{"compound": "Au3InGaSn", "space_group": "P21/m", "method": "DFT-r2SCAN", "formation energy [eV/atom]": -0.18}
{"compound": "ZrTi2Ga", "space_group": "P4/mmm", "method": "DFT-r2SCAN", "formation energy [eV/atom]": -0.33}
{"compound": "Y₄RhSe₃", "space_group": "#65", "method": "DFT-r2SCAN", "formation energy [eV/atom]": -1.72}
{"compound": "NiTa₈C₄S₈", "space_group": "#166", "method": "DFT-r2SCAN", "formation energy [eV/atom]": -1.01}
{"compound": "Sc2Al3Si2", "space_group": "C2/m", "method": "DFT-r2SCAN", "formation energy [eV/atom]": -0.54}
{"compound": "LiTl₂GaF₆", "space_group": "#225", "method": "DFT-r2SCAN", "formation energy [eV/atom]": -2.61}
{"compound": "KLi₂PS₄", "space_group": "#121", "method": "DFT-r2SCAN", "formation energy [eV/atom]": -1.13}
{"compound": "LiTaF₆", "space_group": "#148", "method": "DFT-r2SCAN", "formation energy [eV/atom]": -3.49}
{"compound": "Rb₃VS₄", "space_group": "#62", "method": "r2SCAN+rVV10", "formation energy [eV/atom]": -1.41}
{"compound": "NdCu₉Sn₄", "space_group": "#140", "method": "DFT-r2SCAN", "formation energy [eV/atom]": -0.16}
{"compound": "Hf₂Au₈Al", "space_group": "#71", "method": "DFT-r2SCAN", "formation energy [eV/atom]": -0.40}
{"compound": "LiAgZn₂F₈", "space_group": "#65", "method": "DFT-r2SCAN", "formation energy [eV/atom]": -2.19}
{"compound": "CrNi₅", "space_group": "#65", "method": "DFT-r2SCAN", "formation energy [eV/atom]": 0.03}
{"compound": "Sr₅MnN₅", "space_group": "#12", "method": "DFT-r2SCAN", "formation energy [eV/atom]": -0.84}
{"compound": "HgAsP", "space_group": "Cm", "method": "r2SCAN+rVV10", "formation energy [eV/atom]": 0.04}
{"compound": "KTl₂InBr₆", "space_group": "#148", "method": "r2SCAN+rVV10", "formation energy [eV/atom]": -1.17}